First-principles data

AlOs3 in #225; DFT-PBEsol; wavenumber of the lowest-lying optical phonon at the Brillouin zone centre (negative if imaginary) 152.5 cm^-1
Ti2ZnGe3 in Amm2; DFT-HSE06; wavenumber of the lowest-lying optical phonon at the Brillouin zone centre (negative if imaginary) 88.69 cm^-1
Li2CsF3 in #71; DFT-HSE06; wavenumber of the lowest-lying optical phonon at the Brillouin zone centre (negative if imaginary) 80.62 cm^-1
cubic BaFeO3 in Pm-3m, +1.2% biaxial strain in the (111) plane; DFT-HSE06; wavenumber of the lowest-lying optical phonon at the Brillouin zone centre (negative if imaginary) 76.59 cm^-1
FeB-type HfSi, +1% biaxial strain in the (100) plane; DFT-r2SCAN; wavenumber of the lowest-lying optical phonon at the Brillouin zone centre (negative if imaginary) 106.7 cm^-1
Ba4Zn2SbAsBi2 in #8, on the lattice of Sr4Zn2SbAsBi2; DFT-r2SCAN; wavenumber of the lowest-lying optical phonon at the Brillouin zone centre (negative if imaginary) 32.64 cm^-1
ZnSr3Ge3Si2 in #189; DFT-PBEsol; wavenumber of the lowest-lying optical phonon at the Brillouin zone centre (negative if imaginary) -75.15 cm^-1
Mg5Hg3S5Se3 in #156; DFT-r2SCAN; wavenumber of the lowest-lying optical phonon at the Brillouin zone centre (negative if imaginary) 14.69 cm^-1
Mn2GeTe4 in #121; DFT-r2SCAN (remark: doubtful: it relaxed to a cell whose proportions differ from the given one's by over 8%); wavenumber of the lowest-lying optical phonon at the Brillouin zone centre (negative if imaginary) 45.23 cm^-1
LiAu5 in #123; DFT-r2SCAN; wavenumber of the lowest-lying optical phonon at the Brillouin zone centre (negative if imaginary) 33.03 cm^-1
AsOF in #33, +2% uniaxial strain along [001]; HSE06+D3(BJ); wavenumber of the lowest-lying optical phonon at the Brillouin zone centre (negative if imaginary) 49.65 cm^-1
Zn3Cd3S2Se4 in #156, +1.6% uniaxial strain along [1-100], other dimensions held; DFT-PBEsol; wavenumber of the lowest-lying optical phonon at the Brillouin zone centre (negative if imaginary) 25.03 cm^-1
Y2Si2Se7 in #12; DFT-PBEsol; wavenumber of the lowest-lying optical phonon at the Brillouin zone centre (negative if imaginary) -121.7 cm^-1
In3Ga2As3Sb2 in #44; PET-MAD-S 1.6 (machine-learned potential); wavenumber of the lowest-lying optical phonon at the Brillouin zone centre (negative if imaginary) 35.47 cm^-1
MgCdAsO4F in #15; SevenNet-l3i5 (machine-learned potential); wavenumber of the lowest-lying optical phonon at the Brillouin zone centre (negative if imaginary) 12.97 cm^-1
AlPS4 in #23; r²SCAN+D3(BJ); wavenumber of the lowest-lying optical phonon at the Brillouin zone centre (negative if imaginary) 75.13 cm^-1; lattice thermal conductivity (κxx + κyy + κzz)/3 at 300 K 8.473 W/(m K); average lattice thermal conductivity of the isotopically pure crystal at 300 K 8.570 W/(m K)